1. wurtzite-derived BeSiN2: DFT-r2SCAN (remark: without LO-TO splitting) top optical phonon 954 cm⁻¹
2. tetragonal Li2Cs2OIBr [I4mm, no. 107]: r²SCAN+D3(BJ)-ATM mean electron mass 0.62 electron masses
3. monoclinic PbSn4GeSi2 [Cm, no. 8], biaxial ε∥ = -1.5%, (001) plane: DFT-r2SCAN (remark: without LO-TO splitting) top optical phonon 379 cm⁻¹
4. trigonal Pb7MgSSe7 [P3m1, no. 156]: DFT-r2SCAN volume 34 Å³ per atom
5. trigonal SnHfS4 [P-3m1, no. 164], biaxial ε∥ = +1.5%, (0001) plane: vdW-DF-cx theoretical smallest direct gap 1.567 eV
6. trigonal ordered SnSi1.5Ge0.5C2 [P3m1, no. 156], -0.5% axial strain in the [11-20] direction: DFT-PBEsol volume 14 Å³ per atom
7. cubic AlIrHfCa [F-43m, no. 216]: DFT-r2SCAN hole mass (harmonic mean over directions) 0.641 m_e
8. tetragonal ordered TaVW0.5Mo0.5 [P4mm, no. 99]: DFT-HSE06 theoretical band gap 0.0 eV
9. Li2SnO3 [Cmmm]: rigid-ion Morse (force field) lowest optical phonon at the zone centre (negative if imaginary) 178.0 cm⁻¹
10. L12 MnZn3 [Pm-3m]: DFT-HSE06 (remark: not the ground state; without LO-TO splitting) top optical phonon 208 cm⁻¹
11. CaAg2S2 [P-3m1]: DFT-HSE06 theoretical smallest direct gap 1.965 eV
12. orthorhombic InB4N5 [Imm2, no. 44]: GFN1-xTB (tight binding) (remark: doubtful: it relaxed to a cell whose proportions differ from the given one's by over 8%; without LO-TO splitting) top optical phonon 1034 cm⁻¹
13. tetragonal MoTi3Zr2C6 [P4/mmm, no. 123]: r²SCAN+SOC volume 11 Å³ per atom
14. tetragonal Al3InGd [I4mm, no. 107]: DFT-HSE06 (remark: not the ground state) net moment 1.5 μB per atom
15. tetragonal Cu2AuSiS4 [I-42m, no. 121]: DFT-PBEsol resistivity at 300 K 104 μΩ cm
16. orthorhombic CrTiZr2Hf4N4 [Imm2, no. 44]: HISS density of states within about 0.4 eV of the Fermi level 0.327 states/eV per atom, spin polarisation near the Fermi level 19.05 %, largest spin moment on one atom 3.136 μB